Simulation summary

Q: What does r2SCAN+rVV10 give for a Si atom (in C3H9ClSbSeSi; bonded to 3 C and Se) of the adsorbed product of the step O-SbCl2* + Se(SiMe3)2 → O-SbCl(Se(SiMe3))* + SiMe3Cl (earlier: SbCl3 binds at O-H and loses Cl as HCl) on α-cristobalite SiO$_{2}$(101) surface with 4.9 single silanol groups per nm² (adsorbed at a surface density of 0.61 × 10¹⁴ per cm²) (remark: the product may have lower forms)?
A: The min. Si-C bond distance is 1.86 Å, the longest Si–C bond length is 1.87 Å, the Si-Se bond distance is 2.33 Å and the height above the topmost non-hydrogen atom of the adsorbate-free surface is 2.4 Å.